DFT results

formula & system & functional & remark & energy of reaction of ½Cl₂ with the oxygen vacancy of charge 0 to give a filled site of charge +1 (Fermi level at the bottom of the conduction band, negative if energetically favourable) [eV] & energy of reaction of ½Cl₂ with the oxygen vacancy of charge +2 to give a filled site of charge +1 (Fermi level at the bottom of the conduction band, negative if energetically favourable) [eV] \\
\hline
O-site Cl in amorphous Ga-Zn mixed oxide ([Ga]:[Zn] = 1:5) & O site, d(Ga–O) = 1.80, 1.82 Å and d(Zn–O) = 1.96 Å in the defect-free cell & HISS & a learned potential made the glass; not checked against measurements; one site in one model; includes a lasting rearrangement of the glass & -1.55 & -4.05 \\